{"compound": "monoclinic indium gallium zinc oxide (InGaZnO4)", "space_group": "P2/m", "system": "N atom occupying an O lattice site, cations ordered, O site, first shell of 3 In + 1 Zn with mean distance 2.12 Å, m_tot = 1 μB at q = +4 and 2 μB at q = +3, metastable (not lowest-energy) state at q = +3", "method": "HISS + one-dimensional multiphonon theory with HSE06 coupling", "remark": "it has rearranged away from the named sites; one charge is never the lowest (negative U); an unsure charge correction; from an extrapolated curve; near or past the s-wave limit, so it only shows fast capture; such values missed their lab check badly, and real capture can be far faster", "electron capture cross-section σn at room temperature via direct multiphonon emission, defect charge q = +4 before capture [cm²]": 1.7e-11}
{"compound": "β-trisilicon tetranitride", "system": "Pt interstitial defect, net spin moment: 0 μB for charge 0, 1 μB for charge -1", "method": "DD-r2SCAN + one-dimensional multiphonon theory with HSE06 coupling", "remark": "one charge is never the lowest (negative U); from an extrapolated curve; such values missed their lab check badly, and real capture can be far faster", "electron capture cross-section σn at room temperature via direct multiphonon emission, defect charge q = 0 before capture [cm²]": 1.8e-17}